Calculated properties

Ga(NO2)(NO3)4 (#5) by derived from HSE06, and from the study of self-trapping (r2SCAN+rVV10, with the carrier's self-interaction removed), with any spin-orbit correction → calculated band gap, with any spin-orbit shift, less the depth of the self-trapped hole's level 1.41 eV
Ba2CuO2I (#11) by derived from HSE06, and from the study of self-trapping (r2SCAN+rVV10, with the carrier's self-interaction removed), with any spin-orbit correction → calculated band gap, with any spin-orbit shift, less the depth of the self-trapped hole's level 2.81 eV
GaOF (#92) by derived from HSE06, and from the study of self-trapping (r2SCAN, with the carrier's self-interaction removed), with any spin-orbit correction → calculated band gap, with any spin-orbit shift, less the depth of the self-trapped hole's level 2.35 eV
Al2SeS2 (#109) by derived from HSE06, and from the study of self-trapping (r2SCAN, with the carrier's self-interaction removed), with any spin-orbit correction → calculated band gap, with any spin-orbit shift, less the depth of the self-trapped hole's level 3.13 eV
samarium selenite (#2) by derived from HSE06, and from the study of self-trapping (r2SCAN, with the carrier's self-interaction removed), with any spin-orbit correction (remark: 4f levels left out) → calculated band gap, with any spin-orbit shift, less the depth of the self-trapped hole's level 3.33 eV
sodium thiocyanate (#62) by derived from HSE06, and from the study of self-trapping (r2SCAN, with the carrier's self-interaction removed), with any spin-orbit correction → calculated band gap, with any spin-orbit shift, less the depth of the self-trapped hole's level 3.66 eV
Ca2SiS4 (Pnma) by derived from HSE06, and from the study of self-trapping (r2SCAN, with the carrier's self-interaction removed), with any spin-orbit correction → calculated band gap, with any spin-orbit shift, less the depth of the self-trapped hole's level 3.36 eV
Li2SiOS2 (Cmc21) by derived from HSE06, and from the study of self-trapping (r2SCAN, with the carrier's self-interaction removed), with any spin-orbit correction → calculated band gap, with any spin-orbit shift, less the depth of the self-trapped hole's level 3.37 eV
β-GeS2 (P21/c) by derived from HSE06, and from the study of self-trapping (r2SCAN+rVV10, with the carrier's self-interaction removed), with any spin-orbit correction → calculated band gap, with any spin-orbit shift, less the depth of the self-trapped hole's level 3.07 eV
Sm2(CN2)3 (C2/m) by derived from HSE06, and from the study of self-trapping (r2SCAN+rVV10, with the carrier's self-interaction removed), with any spin-orbit correction (remark: 4f levels left out) → calculated band gap, with any spin-orbit shift, less the depth of the self-trapped hole's level 2.65 eV
BaIn2Te2S2 (#66) by derived from HSE06, and from the study of self-trapping (r2SCAN+rVV10, with the carrier's self-interaction removed), with any spin-orbit correction → calculated band gap, with any spin-orbit shift, less the depth of the self-trapped hole's level 2.05 eV
Bi2GeO5 (Cmc21) by derived from HSE06, and from the study of self-trapping (r2SCAN, with the carrier's self-interaction removed), with any spin-orbit correction → calculated band gap, with any spin-orbit shift, less the depth of the self-trapped hole's level 2.43 eV
ZnSn2O5 (#63) by derived from HSE06, and from the study of self-trapping (r2SCAN, with the carrier's self-interaction removed), with any spin-orbit correction → calculated band gap, with any spin-orbit shift, less the depth of the self-trapped hole's level 1.76 eV
TlGeF5 (#15) by derived from HSE06, and from the study of self-trapping (r2SCAN, with the carrier's self-interaction removed), with any spin-orbit correction → calculated band gap, with any spin-orbit shift, less the depth of the self-trapped hole's level 3.05 eV
BaGeTeO6 (P-6c2) by derived from HSE06, and from the study of self-trapping (r2SCAN, with the carrier's self-interaction removed), with any spin-orbit correction → calculated band gap, with any spin-orbit shift, less the depth of the self-trapped hole's level 2.42 eV
carbon dioxide (#64) by derived from HSE06, and from the study of self-trapping (r2SCAN+rVV10, with the carrier's self-interaction removed), with any spin-orbit correction → calculated band gap, with any spin-orbit shift, less the depth of the self-trapped hole's level 7.71 eV